DFT results

Calculations on the Cr_C defect in zinc-blende CSi (net charge +2, 2 unpaired e⁻, Cr relaxes off-site to a V-Cr_i-like complex, no scattering by free electrons or holes) with HSE06 (partly with r²SCAN force constants) + T-matrix and Boltzmann transport (remark: the same calculation in r2SCAN missed its lab check on dopants that give free carriers; the defect's scattering is probably a little low; leaves out scattering by the defect's spin or reorientation; may not be converged in the phonon mesh; from a small supercell, whose images affect the defect strongly; the force constants are rough) yield a threshold defect concentration (lowering the lattice thermal conductivity at 300 K by 10%) of 1.7e+18 cm⁻³ and a threshold defect concentration (lowering the lattice thermal conductivity at 300 K by 50%) of 2.6e+19 cm⁻³.